Calculated properties

According to DFT-PBE, cristobalite-type BAsO4 in I-4 (+3% uniaxial strain along [110], other dimensions held) (remark: without LO-TO splitting) has a top zone-centre optical mode of 925 cm⁻¹.